Calculated properties

HSE06@PBE gives Al4Te2SeS in Pm a calculated min. direct gap of 2.165 eV. MACE-MPA-0+D3(BJ) (machine-learned potential) gives T2-MgAl$_{2}$C$_{2}$ ((0001) biaxial strain, ε = -1.2%) a ΔE vs. the undeformed cell of 4.536 meV atom⁻¹ and a mean in-plane stress (negative in compression) of -5.534 GPa. GW (G₀W₀@PBE) gives InCu2GaO4 in P-3m1 a calculated bandgap of 1.63 eV. DFT (PBE) gives Nb5Ge3 in I4/mcm an average volume per atom of 16.8 A^3/atom. PET-OMat-S+D3(BJ) (machine-learned potential) gives Hf3ZrS7Se in Cm (+1.2% uniaxial strain along [010]) an average volume per atom of 22.1 A^3/atom. DFT (PBEsol) predicts that Pb$_{2}$ScVO$_{6}$ in Amm2 has a conduction-band effective mass of 1.45 m_e. DFT (PBEsol) gives VS$_{2}$ in P-3m1 (using the HfS$_{2}$ cell parameters) a magnetic moment per atom of 0.35 μ_B/atom. HSE06@PBE predicts that zircon-type HfSiO$_{4}$ ([100] axis strained by +3.6%, remaining dimensions unchanged) has a calculated bandgap of 7.09 eV. In the lab, unstrained HfSiO4 (amorphous) shows a band gap of 6.0 eV. PET-OMAD-S (machine-learned potential) predicts that Fe2P-type Pd$_{2}$Ge (+3% (0001) biaxial strain, out-of-plane dimension fixed) has a ΔE vs. the undeformed cell of 28.00 meV atom⁻¹ and a mean in-plane stress (negative in compression) of 9.506 GPa. PET-MAD-S 1.6 (machine-learned potential) predicts that TiTa in Pm-3m has a formation enthalpy of 0.09 eV per atom. rigid-ion Morse (force field) gives CoNiO$_{2}$ in P2/m ((010) biaxial strain, ε = -2%) (remark: doubtful) a ΔE vs. the undeformed cell of 8.627 meV atom⁻¹ and a mean in-plane stress (negative in compression) of -7.587 GPa. DFT (PBEsol) predicts that HfSiSe in P4/nmm ((001) biaxial strain, ε = -1%) has a mean in-plane stress (negative in compression) of -2.365 GPa. DFT (PBE) predicts that CdMgSSe in P3m1 has an average volume per atom of 26.4 A^3/atom. DFT (PBEsol) gives Na$_{2}$Pt in P6$_{3}$/mmc (remark: doubtful) a calculated density of 6.486 g/cm3. DFT (PBEsol) predicts that AlBN$_{2}$ in R3m ((0001) biaxial strain, ε = -2%) has an ε$_{zz}$ (z normal to the (0001) plane) of 0.599 %. DFT (PBEsol) gives cubic Laves phase NaAu$_{2}$ a ν$_{VRH}$ of 0.336, a longitudinal wave speed c$_{L}$ in a polycrystal of 3.348 km s⁻¹, a transverse sound velocity v$_{t}$ of the polycrystalline aggregate of 1.663 km s⁻¹ and a θ$_{D}$ from the mean sound velocity of 205.6 K. PBE+D3(BJ) predicts that NbMoSe2S2 in P3m1 (-1.5% uniaxial strain along [1-100]) has a lattice parameter a of 3.253 Å, a lattice parameter c of 12.32 Å, a calculated density of 5.984 g/cm3, a ⟨d$_{NN}$⟩ of 2.464 Å, a shortest Mo–neighbor distance in the first coordination shell of 2.405 Å and a first-shell Mo bond distance (max.) of 2.540 Å. DFT (PBE) predicts that CaF2-type CoSi$_{2}$ has a formation enthalpy of -0.47 eV per atom. When it is measured, the formation enthalpy is -103 kJ/mol. DFT (PBE) predicts that LiIn$_{2}$Ge$_{2}$ in I4$_{1}$/amd has an average volume per atom of 24.1 A^3/atom. DFT (PBE) gives PbSi$_{2}$N$_{4}$ in P2$_{1}$/m a conduction-band effective mass of 0.43 m_e. vdW-DF-C09 gives TaVS2Se2 in P3m1 (at 1.5 GPa) a DOS within ~0.2 eV of E$_{F}$ of 0.697 states/eV per atom, a spin polarization around the Fermi energy of -7.21 % and a largest atomic spin magnetic moment of 0.633 μB. r2SCAN+D3(BJ) predicts that WReS$_{2}$Se$_{2}$ in P-6m2 has a DOS within ~0.2 eV of E$_{F}$ of 0.450 states/eV per atom. r2SCAN+rVV10 gives MnBi2Se2Te2 in R3m (+2% biaxial strain in the (0001) plane) a largest atomic spin magnetic moment of 4.388 μB. r2SCAN meta-GGA gives HgBiO2 in P4mm a DOS within ~0.2 eV of E$_{F}$ of 0.988 states/eV per atom and an avg. Fermi velocity v$_{F}$ of 1.653 10⁵ m/s.